DFT results

Task: estimate the PBEsol result for ordered Ga0.5Al0.5Sb in Cm.
Answer: mh* (harmonic average over directions) 0.112 m₀

Task: estimate the rev-vdW-DF2 result for Pb1 Se1 in P63/mmc.
Answer: enthalpy of formation -0.5 eV per atom
In the lab, Pb1 Se1 (Fm-3m) shows a formation enthalpy of -102.9 kJ/mol (298 K).

Q: What does GFN1-xTB (tight binding) give for Mo1 S3 Se1 W1 in P3m1 (-1.5% axial strain in the [1-100] direction)?
A: The theoretical bandgap energy is 0.7 eV.

Task: estimate the HSE06 result for As1 Cl1 Ti1 in P3m1 (ε_biax = +2% in the (0001) plane).
Answer: theoretical direct gap Eg,dir 1.772 eV

Q: What does PET-OMAD-S (machine-learned potential) give for Pb6 S3 Se1 Te2 in C2/m (-0.8% axial strain in the [100] direction)?
A: The strain energy is 0.188 meV per atom and the uniaxial stress σ (positive in tension) is -0.254 GPa.

Task: estimate the PBE result for HfZr2CN2 in P3m1 (at 2 GPa).
Answer: theoretical bandgap energy 0.0 eV

Q: What does WC give for ordered Na0.5Li0.5Cl in P4/mmm (ε_biax = -4.5% in the (001) plane)?
A: The strain energy is 20.49 meV per atom and the average in-plane normal stress (+ tensile, − compressive) is -4.141 GPa.

Task: estimate the PBE result for a sheet of ordered Cd0.5Mg0.5Cl2.
Answer: ionization energy 8.0 eV

Task: estimate the PET-OMat-S (machine-learned potential) result for Hg1 Te6 Zn5 in P3m1 (remark: without LO-TO splitting).
Answer: highest optical phonon frequency at Γ 184 1/cm

Q: What does PBEsol give for Ba2 Hf1 O6 Zr1 in P4/mmm (remark: without LO-TO splitting)?
A: The highest optical phonon frequency at Γ is 734 1/cm.

Task: estimate the Stillinger-Weber (force field) result for Hg2ZnS2Se in P3m1 (-1% uniaxial strain along [1-100]).
Answer: cell volume per atom 24 A^3/atom

Task: estimate the PBEsol result for a sheet of HfSnS2Te2 (+1.5% uniaxial strain in its plane, at right angles to a shortest lattice vector).
Answer: N(E) within ~0.2 eV of EF 0.255 states/eV per atom and σ2D (uniaxial, tensile positive) 0.657 N/m